Crystal  Space group  Case  Theory  Remark  Voronoi spin population of the atom [electrons]
Si-I  -  scandium at an interstitial site, charge 0, spin 3/2, about Td symmetry, nucleus: Si with 4 Si at 2.34 to 2.45 Å and 1 Sc at 2.79 Å, 2.79 Å from the atom with the most spin, mean of 6 alike  r²SCAN on HSE06 geometries  the ground state is unsure; sensitive to the k-mesh  0.122
4H-SiC  -  copper-on-silicon substitution, 4H polytype, charge -1, spin 1, on the hexagonal site of Si, about C3v symmetry, nucleus: Cu with 4 C at 2.00 to 2.03 Å, part of the defect and with the most spin  r²SCAN on HSE06 geometries  not fully relaxed  0.582
monoclinic HfO<sub>2</sub>  P2<sub>1</sub>/c  nitrogen-on-oxygen substitution next to a nitrogen-on-oxygen substitution, charge +1, spin 1/2, on the O site with 3 Hf at a mean 2.08 Å and the O site with 3 Hf at a mean 2.08 Å, about C1 symmetry, nucleus: Hf with 6 O at 2.06 to 2.27 Å and 1 N at 2.20 Å, 3.01 Å from the atom with the most spin  PBEsol on HSE06 geometries  -  0.034
alpha-quartz SiO<sub>2</sub>  -  fluorine-on-oxygen substitution next to an aluminum-on-silicon substitution, charge +1, spin 1/2, about C1 symmetry, nucleus: Si with 4 O at 1.60 to 1.63 Å, 3.65 Å from the atom with the most spin  PBEsol on HSE06 geometries  HSE06, which gave the structure, may spread the hole too far  -0.003